Simulation summary

1. beta-tellurium trioxide, substitutional In impurity at the Te site, 1 out of 8: GGA-PBEsol net spin moment of the cell 3 μB, largest spin moment on one atom 0.281 μB
2. WAlO₄ [No. 12], substitutional Au impurity at the W site, 1 out of 6: GGA-PBEsol net spin moment of the cell 1 μB, largest spin moment on one atom 0.439 μB
3. Sn4PtS10 [P-3m1], Sb substituting for S (site 3 of 5), 1 in 30: r²SCAN+rVV10 (remark: doubtful: the moment doesn't fit the electron count, so bands are partly filled on this k-mesh) net spin moment of the cell 0.750 μB, largest spin moment on one atom 0.213 μB
4. Ti₄Pt₃NiGe₄ [No. 38], neutral Ge-site vacancy (next to 1 Ni, 3 Pt and 6 Ti), 24-atom host supercell: r²SCAN (remark: doubtful) net spin moment of the cell 0.281 μB, largest spin moment on one atom 0.079 μB
5. cubic inverse perovskite Ca₃SiO, neutral Si-site vacancy, 40-atom host supercell: rMS-RPBEl (remark: doubtful: the moment doesn't fit the electron count, so bands are partly filled on this k-mesh) net spin moment of the cell 1.573 μB, largest spin moment on one atom 0.033 μB
6. theta-alumina [No. 12], substitutional Cr impurity at the Al site (6-fold site), 1 out of 12: GGA-PBEsol net spin moment of the cell 3 μB
7. Y2Cu2Te [P-6m2], Mn substituting for Cu (site 2 of 2), 5.56% Mn: TASK (remark: doubtful) net spin moment of the cell 10.19 μB
8. InAl₂N₃ [No. 146], neutral Al-site vacancy (site 2 of 2), 24-atom host supercell: BLYP net spin moment of the cell 3.002 μB, largest spin moment on one atom 0.514 μB